PBEsol run on Ti5Ni6Al (space group Immm), on the lattice of Ti5Ru6Al finished: elastic Debye temperature = 343.8 K
PBEsol run on PdSi (space group C2/m), cell parameters taken from NiSi finished: elastic Debye temperature = 421.7 K
HSE06 run on Nb5Pt (space group C2/m) finished: elastic Debye temperature = 324.6 K
r2SCAN run on Sr2AsBr (space group R-3m), on the lattice of Sr2AsCl finished: elastic Debye temperature = 241.2 K
r2SCAN run on MgLa2SiO6 (space group R-3) (remark: doubtful: two programs disagree under PBEsol) finished: elastic Debye temperature = 564.4 K
PBEsol run on Cd2GeO4 (space group Pbam) finished: elastic Debye temperature = 398.9 K, hole mass (harmonic mean over directions) = 2.068 m_e
MACE-MPA-0 (machine-learned potential) run on CaNiOS (space group Cmc21) finished: elastic Debye temperature = 410.7 K
PBEsol run on ordered Mg0.75Zn0.25S0.25Te0.75 (space group R3m) finished: elastic Debye temperature = 211.2 K
r2SCAN run on Ti10PdPt (space group C2/m) finished: elastic Debye temperature = 335.7 K
r2SCAN run on ordered Cd0.25Mg0.5Zn0.25S (space group P3m1) finished: elastic Debye temperature = 304.6 K
r2SCAN run on Y4SiPTe2 (space group Imma) finished: elastic Debye temperature = 330.3 K
HSE06 run on CaIrIn (space group Pnma) finished: elastic Debye temperature = 213.3 K
PET-MAD-S 1.6 (machine-learned potential) run on B6P5As (space group Cm) finished: elastic Debye temperature = 949.7 K
vdW-DF-cx run on CaLaCd (space group I4mm) finished: elastic Debye temperature = 203.7 K
PET-OMAD-S (machine-learned potential) run on LaAuZn (space group Pnma) (remark: doubtful: it relaxed to a cell whose proportions differ from the given one's by over 8%) finished: elastic Debye temperature = 152.0 K
PBEsol run on Nb8Fe (space group Fmmm) finished: elastic Debye temperature = 309.3 K
PBEsol run on PdAg (space group Pmmn) finished: elastic Debye temperature = 289.4 K
PBEsol run on CsSrBi (space group P4/nmm) finished: elastic Debye temperature = 111.5 K
r2SCAN run on Be2CuGaTe4 (space group I-42m) finished: elastic Debye temperature = 281.5 K
r2SCAN run on TaVO4 (space group Pmc21) finished: elastic Debye temperature = 403.1 K
PBEsol run on ZrPtGe (space group Pnma) finished: elastic Debye temperature = 361.2 K
GAM run on Mg3CdPbSeTe4 (space group Cm) finished: elastic Debye temperature = 136.5 K
PBEsol run on V2Pt3 (space group Cmcm), cell parameters taken from V2Ni3 finished: elastic Debye temperature = 526.1 K
MACE-MPA-0 (machine-learned potential) run on NaBiTi2O6 (space group C2/m) finished: elastic Debye temperature = 375.4 K
r2SCAN run on NbMo (space group C2/m) finished: elastic Debye temperature = 377.8 K; vs measured: Nb0.5Mo0.5 (alloy, bcc, Im-3m): Debye temperature 380 K (calorimetric)
PBEsol run on Nb3Al2Mo3 (space group Immm) finished: elastic Debye temperature = 359.5 K
HSE06 run on Ta2CrZn (space group P4/mmm) finished: elastic Debye temperature = 353.4 K
HSE06 run on ordered Cs0.5Rb1.5PF5 (space group Pmm2) finished: elastic Debye temperature = 175.6 K
PBEsol run on Rh4AgCu (space group Amm2), cell parameters taken from Co4AgCu finished: elastic Debye temperature = 450.0 K
r2SCAN run on D0a TaNi3 finished: elastic Debye temperature = 396.3 K
PBEsol run on ZnSiSbAs (space group I212121) finished: elastic Debye temperature = 309.1 K
PBEsol run on Hf3Nb3Pt2 (space group Pmm2) finished: elastic Debye temperature = 321.3 K